pristine NiSi(010) in the Pnma setting with b as the smallest lattice parameter, Si atom (bonded to 2 H, and to 2 Ni and Si of the surface) of intact adsorbed SiH2, adsorbed at a surface density of 0.89 × 10¹⁴ per cm² | r2SCAN+rVV10 (remark: the thin slab distorts; the surface is metastable, as it has a lower form; at best metastable, as a reacted form is lower; a bond of the surface opens) | d$_{min}$(Si–H): 1.49 angstrom | length of the longest silicon–hydrogen bond: 1.66 angstrom | r(Si_ads–Ni_surf): 2.27 angstrom | d(Si–Si) to the surface: 2.39 angstrom | height z (z = 0 at the top heavy atom of the adsorbate-free surface): 1.3 angstrom
clean (110) surface of tungsten, Si atom (in C8H21N2Si; bonded to 2 H and 2 N, and to 2 W of the surface) of reacted SiH2(NEt2)2 (split into C8H21N2Si (on W) and H (on W)), adsorbed at a surface density of 0.67 × 10¹⁴ per cm² | r2SCAN+rVV10 (remark: other products may be lower) | d$_{min}$(Si–H): 1.70 angstrom | length of the longest silicon–hydrogen bond: 1.71 angstrom | d$_{min}$(Si–N): 1.72 angstrom | length of the longest silicon–nitrogen bond: 1.85 angstrom | r(Si_ads–W_surf): 2.52 angstrom | height z (z = 0 at the top heavy atom of the adsorbate-free surface): 2.1 angstrom